| formula | symmetry | system | method | remark | CBM effective mass [m₀] | experiment |
|---|---|---|---|---|---|---|
| SnGe₂N₄ | Imma | - | PBE | - | 0.16 | - |
| zinc-blende HfC | - | uniaxial [001] strain of +3% | GLLB-SC | doubtful | 0.89 | - |
| HfSn₂GeO₈ | Cmm2 | - | LDA | - | 0.29 | - |
| B-Nb₂O₅ | C2/c | uniaxial [100] strain of -1.5% | BLYP | - | 1.26 | Nb2O5 (α): electron mass 4 m_e (oxygen-deficient, n-type, Seebeck effect) |
| KLaSn₂O₆ | Amm2 | biaxial ε∥ = -1%, (010) plane | PBE | - | 0.20 | - |
| Pb₂ZrSnO₆ | P4mm | - | PBEsol | - | 0.37 | - |
| cubic BAs | F-43m | at 3 GPa | LDA | - | 0.29 | - |
| K2Ge2Se5 | P21/m | +6.75% shear strain between [001] and [010] | PBE | - | 0.37 | - |